Task: estimate the DFT-PBEsol result for DyV2O6 (P-31m).
Answer: density of electronic states g(E) within roughly 0.2 eV on either side of the Fermi level 1.263 states/eV per atom, spin polarisation in the vicinity of the Fermi level -99.96 % and largest local spin magnetic moment μ_spin 4.784 μB

Q: What does DFT-r2SCAN give for yavapaiite-type BaHfP₂O₈?
A: The calculated energy gap is 5.6 eV.

Q: What does mBJ give for Ba₂Lu₂O₅ (P4/mmm, tetragonal)?
A: The mh* (harmonic average over directions) is 2.059 m₀.

Task: estimate the DFT-PBEsol result for YTlSTe (R3m, rhombohedral).
Answer: C13 23.10 GPa, C33 53.23 GPa, C44 15.52 GPa, Poisson's ratio (Voigt–Reuss–Hill average) 0.287, aggregate compressional wave velocity VP 3.046 km s⁻¹ and shear sound speed (polycrystalline) 1.664 km s⁻¹

Q: What does DFT-r2SCAN give for Sn2InN (R3m)?
A: The density of electronic states g(E) within roughly 0.2 eV on either side of the Fermi level is 0.355 states/eV per atom and the avg. Fermi velocity vF is 8.640 10⁵ m/s.

Task: estimate the AM05 result for FeSn₂ (P4/mmm, tetragonal).
Answer: density of electronic states g(E) within roughly 0.4 eV on either side of the Fermi level 0.855 states/eV per atom, spin polarisation in the vicinity of the Fermi level -48.10 % and largest local spin magnetic moment μ_spin 1.762 μB
Experimentally, FeSn2 (C16 (CuAl2 type), I4/mcm) has an ordered moment of 1.64 μB (for Fe, 5 K).

Task: estimate the DFT-PBEsol result for Ga₂AlBP₄ (R3m, rhombohedral) (biaxially strained by -1.5% in the (112̄0) plane) (remark: doubtful).
Answer: static εr 12

Task: estimate the DFT-r2SCAN result for tetragonal PbTiO₃ (P4mm, tetragonal) ([100] axis strained uniaxially by -1%) (remark: without LO-TO splitting).
Answer: highest optical phonon frequency at Γ 748 cm^-1
Experimentally, unstrained PbTiO3 (tetragonal, P4mm) has a highest zone-centre phonon of 794 cm⁻¹ (single crystal, A1(LO3) mode, Raman).